First-principles data

Within r2SCAN meta-GGA, Ti substituting for Hf (site 1 of 2) in Hf4C2AsTe (P-6m2) (1 in 16) is found to have a substitutional energy of 0.30 eV.
Within r2SCAN meta-GGA, a neutral oxygen vacancy (V_{O}) (site 2 of 3) in KLaFe2O6 (P4/mmm) (40 atoms per supercell) is found to have a mean radial displacement of the defect's first coordination shell (positive outward) of 0.056 angstrom and a maximum host-atom displacement Δr_max of 0.392 angstrom.
Within TASK, a sheet of Mg2BrI3 (Pm) (2-layer slab) is found to have a theoretical band-gap energy of 5.77 eV.
Neutral antisite boron on the gallium sublattice (B_{Ga}) in GaAl2BAs4 (Pmm2) (pure-element reservoirs, 64-atom supercell) was studied in GGA-PBEsol, where its ΔE_f equals 1.52 eV.